crystal, space group, theory, remark, formation energy from the elements [eV/atom]
PuGe3, #221, PET-OMat-S (machine-learned potential), not the ground state, -0.4
Mg2PdO3, #71, r2SCAN, -, -2.0